Computed values

Calculations on C impurity at the coincidence interface of (111)-oriented Ir and (0001)-oriented Ti (areal solute density 1/1.02 nm⁻², commensurate 16:13 surface cells, θ = 13.9°, ε(Ti) = 2.7%, 2.7%) with r2SCAN (remark: not checked against measurements; an idealized interface, with no sites tried inside the Ti; the interface's composition is only metastable; a lower structure may exist) yield a solute trapping energy at the most stable trap site relative to an interstitial site in bulk Ir, negative if trapped of -2.42 eV. Calculations on H at the Ir(111)/α-quartz SiO2(0001) coincidence interface with O-terminated SiO2 (1 solute per 0.83 nm², 13:4 surface unit cell match, twist angle 13.9°, SiO2 strain -0.4% and -0.4%) with r2SCAN (remark: not checked against measurements; an idealized interface, with no sites tried inside the SiO2; the partner has distorted) yield a solute trapping energy at the most stable trap site relative to an interstitial site in bulk Ir, negative if trapped of -2.37 eV. Calculations on B solute atom at the [001] symmetric tilt Σ5 (310) grain boundary in face-centred cubic Ir (0.94 nm² per solute atom) with r2SCAN (remark: this method missed its lab check) yield a solute trapping energy at the most stable trap site relative to an interstitial site in bulk Ir, negative if trapped of -1.77 eV. With r2SCAN+rVV10, we obtain for N at the coincidence interface of Ir(111) with two sheets of graphene (most stable interstitial site, one solute atom per 0.83 nm², matched at 13:16 surface cells, rotated by 13.9°, graphene strained by -0.5% and -0.5%) (remark: not checked against measurements; an idealized interface, with no sites tried inside the graphene) a solute trapping energy relative to an interstitial site in bulk Ir, negative if trapped of -3.04 eV. Calculations on H at the coincidence interface of Ir(111) with bcc Ta(110) (most stable interstitial site, one solute atom per 0.77 nm², matched at 6:5 surface cells, rotated by 19.5°, Ta strained by 0.8% and -1.3%) with r2SCAN (remark: not checked against measurements; an idealized interface, with no sites tried inside the Ta) yield a solute trapping energy relative to an interstitial site in bulk Ir, negative if trapped of -1.36 eV. With r2SCAN, we obtain for N at the Ir(111)/β-Si3N4(0001) coincidence interface (substituting at the most open Ir lattice site, areal density one solute per 1.60 nm², 25:3 cell matching, rotation angle 30°, Si3N4 in-plane strains of 3.2% and 3.2%) (remark: not checked against measurements; an idealized interface, with no sites tried inside the Si3N4; the solute relaxes over 1 Å off that site) a solute trapping energy relative to an interstitial site in bulk Ir, negative if trapped of -0.86 eV. With PBEsol, we obtain for H at the Ir(111)/TiN(001) coincidence interface (1 solute per 1.02 nm², 16:11 surface unit cell match, twist angle 4.3°, TiN strain 3.6% and 0.3%) (remark: not checked against measurements; an idealized interface, with no sites tried inside the TiN) a solute trapping energy at the most stable trap site relative to an interstitial site in bulk Ir, negative if trapped of -0.75 eV. Calculations on H at the coincidence interface of Ir(111) with N-terminated WC-type TaN(0001) (one solute atom per 1.02 nm², matched at 16:13 surface cells, rotated by 13.9°, TaN strained by 2.7% and 2.7%) with RPBE (remark: not checked against measurements; an idealized interface, with no sites tried inside the TaN) yield a solute trapping energy at the most stable trap site relative to an interstitial site in bulk Ir, negative if trapped of -1.08 eV. With r2SCAN, we obtain for hydrogen at the coherent interface between Ir(111) and Ru(0001) (site: most stable interstitial, area per solute: 0.77 nm², matched surface cells: 1:1, rotation: 0°, Ru strain: 0.5% and 0.5%) (remark: not checked against measurements; an idealized interface, with no sites tried inside the Ru) a solute trapping energy relative to an interstitial site in bulk Ir, negative if trapped of -0.37 eV. With r2SCAN, we obtain for N at the coincidence interface of Ir(111) with Si-terminated 3C-SiC(111) (one solute atom per 0.77 nm², matched at 4:3 surface cells, rotated by 30°, SiC strained by 1.9% and 1.9%) (remark: not checked against measurements; an idealized interface, with no sites tried inside the SiC) a solute trapping energy at the most stable trap site relative to an interstitial site in bulk Ir, negative if trapped of -1.79 eV.